First-principles data

hydroxylated α-Al<sub>2</sub>O<sub>3</sub>(0001) termination with 15.3 μ-OH/nm², Al atom (in CH3AlCl; bonded to C and Cl, and to 3 O of the surface) of the adsorbed product of the step O-H* + AlMe2Cl → O-AlMeCl* + CH4, at a coverage of 0.73/nm² by HSE06 ΔSCF on r2SCAN+rVV10 geometries (remark: its lab check passed, but had no case like this; its calibration, in a metal, may not carry over; the product may have lower forms) → Al 2p3/2 binding energy (referenced to the vacuum level of the adsorbate-free surface, calibrated to one measured line) 77.73 eV